[r²SCAN+rVV10] SiMe2(NMe2)2 adsorbed on amorphous InGaZnO4 with 6.9 OH per nm², coverage 0.86 per nm², intact (remark: not checked against measurements; one small patch, and a learned potential made the glass; the surface is metastable, as it has a lower form; a bond of the surface opens): adsorption energy (negative if bound) = -1.29 eV